{"formula": "amorphous oxide of Ga and Zn in the atomic ratio 1:5", "case": "O atom (bonded to 2 Ga and 1 Zn; 2.91 Å from the defect) at interstitial H (charge -1; as H on metal; nearest metals Zn at 1.6 Å, Zn at 1.7 Å, Zn at 2.8 Å, Zn at 3.1 Å and Zn at 3.2 Å)", "xc": "r2SCAN meta-GGA", "remark": "such values missed their lab check; a learned potential made the glass; usually not the lowest form at this charge; includes a lasting rearrangement of the glass", "¹⁷O NMR quadrupolar coupling parameter C_Q [MHz]": 4.93, "quadrupolar asymmetry parameter ηQ": 0.75}
{"formula": "Pt(MeCp)Me3 adsorbed on aminated monoclinic HfO2(001), with 3.8 bridging NH2 and 3.8 bridging OH per nm²", "case": "not dissociated, surface concentration 0.95E14 cm-2", "xc": "ωB97M-V//r2SCAN+rVV10", "remark": "not checked against measurements; the surface is metastable, as it has a lower form", "adsorption energy (negative if bound) [eV]": -0.79}
{"formula": "gas-phase abstraction Ni(tmeda)Cl2 + O → Ni(CH3N(CH3)CH2CHN(CH3)CH3)Cl2 + OH", "case": "tmeda: tetramethylethylenediamine", "xc": "ωB97X-D3(BJ)", "remark": "spin-contaminated", "Hirshfeld partial charge on the Ni atom of the first product [e]": 0.19}
{"formula": "non-crystalline La2Si2O7", "case": "reaction Si-O + CH3OH → Si-OCH3 + H-O of one molecule with one Si-O bond, attack on Si bonded to 4 O, cleaving one typical 1.66 Å bond to O that bridges 2 Si at 118°", "xc": "transition-state theory on r2SCAN+rVV10", "remark": "not checked against measurements; a learned potential made the glass; other bonds change too; the search is unsure in glasses with a metal; no tunnelling or back reaction", "log₁₀ k_eff (effective rate per bond in s⁻¹, equilibrium with 1 bar gas, 400 °C)": -16.3, "log₁₀ k_eff (effective rate per bond in s⁻¹, equilibrium with 1 bar gas, 900 °C)": -8.0}